{"compound": "bare Ge(100) in the p(2×2) buckled-dimer reconstruction", "system": "Se atom (in HSe; bonded to H, and to Ge of the surface) of reacted H2Se (split into HSe (on Ge) and H (on Ge)), coverage = 0.78/nm2", "method": "r²SCAN+rVV10", "remark": "other products may be lower", "bond length Se-H [Å]": 1.47, "bond length Se-Ge (to the surface) [Å]": 2.39, "height above the adsorbate-free surface's top heavy atom [Å]": 1.8}